{"formula": "Ruddlesden–Popper (RP) compound Sr₃Ti₂O₇", "case": "stress-free", "xc": "DFT (PBEsol)", "remark": "not checked against measurements", "energy relative to 2 perovskite SrTiO3 + 1 rock-salt SrO [meV per formula unit]": -241.8}